Simulation summary

With DFT (r2SCAN), we obtain for LaY3Pd4O10 in Pm, No. 6 (+2.4% isotropic strain within the (001) plane) a static relative permittivity of 19.1.
Calculations on Cs5CuSb2 in R-3m, No. 166 with DFT (PBEsol) (remark: doubtful) yield a static relative permittivity of 16.1.